ordered AlP0.5As0.5 in P3m1, #156, Al-site In (In_Al) (next to 3 As and 1 P), 1 in every 18 substituted by vdW-DF-C09 (remark: doubtful: it includes the strain energy of another functional's geometry) => substitutional energy 0.87 eV
cubic AlN (110) in F-43m, #216, 6.2 Å slab by HSE06@PBE => theoretical E_g 3.78 eV; vs experiment: bulk AlN (zinc blende, F-43m): band gap 5.34 eV (indirect)
GaAl4As5 in Cm, Si substituting for As (next to 3 Al and 1 Ga), 1 in 15 by PET-MAD-S 1.6 (machine-learned potential) => substitutional energy 1.91 eV
hafnium tantalum niobium carbide HfTaNbC3 in I4mm, #107, (110) slab, 9.1 Å slab by GGA-PBE => work function 3.49 eV
ordered In0.25Ga0.25Al0.5Sb (010) in Cm, #8, 6.6 Å slab by LDA (remark: doubtful: it includes the strain energy of another functional's geometry) => surface energy γ 0.65 J/m^2
rock-salt SrSe in Fm-3m, (110) surface, 6.6 Å film by LAK => VBM depth below vacuum 3.98 eV
ordered Ga1.5Al0.5O3 in R3, #146, neutral missing Al atom (v_Al), 40-atom supercell by LDA => net spin magnetic moment per cell 3 μB, maximum local spin moment 0.418 μB
ordered W0.5Mo0.5Te2 in Cm, #8, ultrathin sheet, 1-layer by HSE06@PBE => VBM depth below vacuum 4.85 eV
zinc-blende InP, neutral antisite P on the In sublattice (P_In), 32-atom simulation cell, P-rich chemical potentials by PBE+D3(BJ) (remark: doubtful: it includes the strain energy of another functional's geometry) => formation enthalpy 1.83 eV
zinc-blende AlAs (110), 12.2 Å slab by GGA-PBE => surface energy γ 0.71 J/m^2
titanium vanadium sulfide TiVS4 in P2/m, #10, ultrathin sheet, 1-layer by LDA (VWN) (remark: doubtful) => maximum local spin moment 0.006 μB
Pt-Ni-Pd compound Pt2NiPd2 in Cm, #8 by EAM (force field) => bulk modulus B_0 253 GPa
orthorhombic WP2 (010), 5.6 Å slab by r²SCAN => surface energy γ 1.48 J/m^2
yttrium thallium silicide Y3TlSi in Pm-3m, #221 by PET-MAD-S 1.6 (machine-learned potential) => volume 30.9 Å^3/atom
PbSnSSe (11-20) in R3m, #160, 6.4 Å slab by GGA-PBE => average nearest-neighbour interatomic distance 2.652 Å, geometric slab thickness excluding atomic radii 4.190 Å, shortest nearest-neighbor distance 2.538 Å
L12 Ni3Pt in Pm-3m, (111) surface, 8.4 Å film by GGA-PBE => average nearest-neighbour interatomic distance 2.543 Å, geometric slab thickness excluding atomic radii 6.344 Å, shortest nearest-neighbor distance 2.526 Å